Computed values

HSE06 predicts that a Ga vacancy near the interface between Al2O3 and In0.5Ga0.5As(110) (5.0 Å from interface 1 toward the In0.5Ga0.5As bulk, top (110) In0.5Ga0.5As/Al2O3 boundary, bonds to 4 As) (remark: one site in one model; this method missed its lab check) has a Fermi contact coupling of 75As at the atom carrying the most spin, charge state -2 of 223.0 MHz.

r²SCAN+rVV10 gives the reaction O-H* + TiCp2Me2 → O-Ti(C5H5)2Me* + CH4 (first ligand exchange) on anatase TiO2(001) surface hydroxylated with 4.7 singly coordinated (terminal) OH per nm² (1.28 nm² supercell) a zero-point correction to Ea from the adsorbed state of -0.10 eV, a ZPE correction to the apparent activation barrier, measured from the separated reactants of -0.08 eV, a ZPE shift of the initial-state adsorption energy (before reaction) of 0.02 eV and a zero-point correction to ΔE_rxn, from the separated reactants to the separated products of -0.02 eV.

PBEsol on r²SCAN geometries gives one impact of a neutral 75 eV Ar atom on pristine W(110) (0 K slab, normal-incidence trajectory whose line lies 0.87 Å from one W at the top and 0.84 Å from another W 2.1 Å under the top) (remark: not checked against measurements; a longer run might end differently; one trajectory, not a mean) an E_final − E_initial (relaxed slab + outgoing species at rest vs. untouched slab + free projectile) of 3.42 eV.

optB88-vdW//rev-vdW-DF2 gives the reaction HfCpN* + H* → HfN* + CpH* on Hf/N-terminated HfN(100) (remark: this method puts whole depositions too far uphill) a reaction energy with each species adsorbed separately of 1.09 eV.

r²SCAN predicts that an O atom (bonded to 4 Zn; 3.71 Å from the defect) at interstitial H (charge -1; as a hydroxyl; nearest metals Zn at 2.3 Å, Zn at 2.5 Å, Zn at 2.7 Å, In at 2.7 Å and In at 2.7 Å) in amorphous indium-zinc oxide (1:3 In:Zn) (remark: not checked against measurements; a learned potential made the glass; it may ionize in a larger cell; metals trap two of the electrons, and in HSE06 such forms are almost never as stable as charge +1; without the cell's charged background, about 0.2 eV higher per unit of positive charge; with the core hole its sign may differ) has an initial-state ΔBE(O 1s) vs. the O mean in the defect-free film of -0.60 eV and an initial-state O 1s core-level shift (CLS) from the same atom's binding energy in the pristine structure of -0.12 eV.

PBEsol ΔSCF on r²SCAN+rVV10 geometries gives an O atom (bonded to C and Si, and to Cu of the surface; one of 2 alike) of intact adsorbed SiMe2(OMe)2 on bare Cu(111) surface (θ = 1.14 nm⁻²) (remark: its lab check passed, but had no case like this; the hole is probably overscreened in this small cell) an EB(O 1s) (EF = 0, calibrated to one experimental line) of 532.81 eV.

RPBE//rev-vdW-DF2 predicts that Ni(111) with adsorbed CH2CNHCH (remark: the same calculation in rev-vdW-DF2 missed its lab check) has a ΔEf (vs. CH4(g), NH3(g), H2(g)) of 5.31 eV.

r²SCAN predicts that the vacancy-Si pair (v_Ga–Si_In) in CuAu-type InGaAs2 (In and Ga in alternate (001) planes (the real alloy is mostly random), charge -2, C1 symmetry, local vibrational mode: the 3rd highest of 3) has a Δω_harm (²⁸Si→³⁰Si at defect Si) of -9.2 cm⁻¹.

r²SCAN+rVV10 predicts that the reaction Si-Si + NH3 → Si-NH2 + H-Si of one molecule with one Si-Si bond in SiOₓ (amorphous, x = 1.75, cell formula Si40O70) (at one 2.37 Å bond picked for a low transition state, with the attacked Si bonded to 2 O and 2 Si, and the leaving Si to 3 O and 1 Si at angles of 103°, 112° and 117° to the bond, with the molecule beside it, before it reacts) (remark: the glass is a bond-switching model) has a Bader effective charge of the Si being attacked of 2.30 e, a partial charge (Bader) on the leaving Si of 2.21 e, a partial charge (Bader) on the molecule's N of -1.27 e and a partial charge (Bader) on the transferred H of 0.45 e.

CCSD(T)//ωB97X-D3(BJ) gives the gas-phase formation of MoO2ClF and SiClF3 from MoO2Cl2 and SiF4 via ligand exchange (remark: not checked against measurements) a ΔHr(T = 298 K) of 69.0 kJ/mol.

HSE06 ΔSCF on r²SCAN geometries predicts that an O atom (neighbours Ga at 1.83 Å (which has 4 O), Zn at 1.92 Å (3 O), Zn at 1.92 Å (4 O); 2.86 Å from the defect) at an O vacancy (charge 0; the missing O was bonded to 1 Ga and 2 Zn; nearest metals Ga at 1.5 Å, Zn at 1.6 Å, Zn at 1.7 Å, Zn at 3.5 Å and Zn at 3.6 Å) in amorphous Ga-Zn oxide (Ga:Zn = 1:1) (remark: not checked against measurements; a learned potential made the glass) has a ΔBE(O 1s) relative to the O mean in the defect-free film of -0.30 eV.

HSE06 gives a V_O–2H complex near the Si4O5N2/Si(001) interface (d_int = 0.3 Å (in a-Si4O5N2, from interface #1)) (remark: one site in one model; one charge is only metastable; the passivant doesn't stay bonded at the defect; its depth differs with its charge; this method missed its lab check) an Et − Ev (+2/+1), Si of -0.44 eV.